Computed values

Compound	Method	Energy change from the start [eV]
Si: the Si(001) surface with 1 B, 2 Cl and 2 H added, structure dbf428	r²SCAN	0.21